{"formula": "m-ZrO2", "case": "defect pair of a F-for-O substitution and a Ga-for-Zr substitution, charge -1, spin 1/2, on the O site with 3 Zr at a mean 2.09 Å, about C1 symmetry, nucleus: Zr with 7 O at 2.03 to 2.30 Å, 3.44 Å from the atom with the most spin", "xc": "r2SCAN on HSE06 geometries", "remark": "this charge is never the stable one", "quadrupole interaction constant eQV_zz/h for zirconium-91 [MHz]": -29.3, "spin density integrated over the atom's Voronoi cell [electrons]": 0.020}
{"formula": "ZrHfO4", "sg": "#7", "case": "Y-for-Hf substitution, polar orthorhombic phase, Hf and Zr in alternate (001) planes, charge 0, spin 1/2, about C1 symmetry, nucleus: Zr with 7 O at 2.03 to 2.29 Å, 2.29 Å from the atom with the most spin", "xc": "HSE06 hybrid DFT", "remark": "a lower, rearranged state exists; the defect's images may have set the spin's place", "quadrupole interaction constant eQV_zz/h for zirconium-91 [MHz]": -37.2, "quadrupole asymmetry parameter": 0.28, "spin density integrated over the atom's Voronoi cell [electrons]": -0.005, "s-orbital spin population in the atom's PAW sphere [electrons]": -0.001, "d-projected spin magnetization within the atom's PAW sphere [electrons]": -0.004}